DFT results

LAK + Boltzmann transport with a constant mean free path run on dihafnium sulfide (P6_3/mmc), r2SCAN lattice parameters and atomic positions (remark: the same calculation in r2SCAN missed its lab check) finished: low-field ordinary Hall constant at 295 K for a field applied along the a direction (positive if hole-like) = -15.8 ×10⁻¹⁰ m³/C, ordinary weak-field Hall coefficient at 295 K with the field along the c axis (negative for electron-like carriers) = 1.15 ×10⁻¹⁰ m³/C, ordinary Hall effect (OHE) coefficient averaged over orientations at 295 K (weak field, negative for electrons) = -10.2 ×10⁻¹⁰ m³/C
LAK + Boltzmann transport with a constant mean free path run on Cd2SrGe2 (I4/mmm), r2SCAN lattice parameters and atomic positions (remark: the same calculation in r2SCAN missed its lab check; the mean Hall coefficient's sign depends on the scattering that is assumed) finished: low-field ordinary Hall constant at 295 K for a field applied along the a direction (positive if hole-like) = -2.31 ×10⁻¹⁰ m³/C, ordinary weak-field Hall coefficient at 295 K with the field along the c axis (negative for electron-like carriers) = 0.822 ×10⁻¹⁰ m³/C, ordinary Hall effect (OHE) coefficient averaged over orientations at 295 K (weak field, negative for electrons) = -1.26 ×10⁻¹⁰ m³/C
HSE06 + Boltzmann transport with a constant relaxation time run on hcp hafnium, r2SCAN lattice parameters and atomic positions (remark: the same calculation in r2SCAN missed its lab check on Hall coefficients for a constant mean free path) finished: low-field ordinary Hall constant at 295 K for a field applied along the a direction (positive if hole-like) = -2.88 ×10⁻¹⁰ m³/C, ordinary weak-field Hall coefficient at 295 K with the field along the c axis (negative for electron-like carriers) = -0.508 ×10⁻¹⁰ m³/C, ordinary Hall effect (OHE) coefficient averaged over orientations at 295 K (weak field, negative for electrons) = -2.09 ×10⁻¹⁰ m³/C
r²SCAN + Boltzmann transport with a constant relaxation time run on SnSc3B (Pm-3m), r2SCAN lattice parameters and atomic positions (remark: this method missed its lab check on Hall coefficients for a constant mean free path; the mean Hall coefficient's sign depends on the scattering that is assumed) finished: ordinary R_H at 295 K (low-field limit, negative if electron-like) = -21.0 ×10⁻¹⁰ m³/C